r2SCAN gives a (001)-oriented tetragonal As2Ni4Y surface (P42/mnm, no. 136) (5.6 Å thick film) a work function of 4.09 eV.
r2SCAN+SOC gives a (101)-oriented tetragonal Ga2MoTi2 surface (P4/mbm, no. 127) (12.1 Å thick film) a work function of 3.98 eV.
r2SCAN predicts that a (11-20)-oriented rhombohedral AlGa2Ni4Y surface (R-3m, no. 166) (8.0 Å thick film) has a work function of 4.39 eV.
PBEsol predicts that a (010)-oriented orthorhombic CN2Ti3 surface (Cmcm, no. 63) (12.7 Å thick film) has a work function of 3.45 eV.
r2SCAN predicts that a (10-10)-oriented hexagonal Ga3MnY2 surface (P63/mmc, no. 194) (9.5 Å thick film) has a work function of 3.05 eV.
PBEsol gives a (110)-oriented tetragonal Fe5NiPd3Pt surface (P4mm, no. 99) (7.5 Å thick film) a work function of 4.77 eV.
WC gives a (001)-oriented monoclinic AuCu2Pd2 surface (C2/m, no. 12) (12.9 Å thick film) a work function of 4.62 eV.
LDA predicts that a (101)-oriented tetragonal BGaTa4 surface (P4/mcc, no. 124) (9.6 Å thick film) has a work function of 4.13 eV.
PBEsol+SOC gives a (110)-oriented cubic GeIrMnRu surface (F-43m, no. 216) (4.2 Å thick film) a work function of 4.68 eV.
r2SCAN gives the (100) surface of TiRh5 (Cmmm) (5.7 Å film) a work function of 4.66 eV.
r2SCAN predicts that a (110) film of TiV2 (about 9 Å thick, with Hf for the outermost Ti) has a work function of 4.51 eV.
PBEsol predicts that the (110) surface of AgSbTe2 (Fd-3m) (9.0 Å film) (remark: doubtful: the k-mesh, or the interpolation on it, may be too coarse) has a work function of 4.29 eV.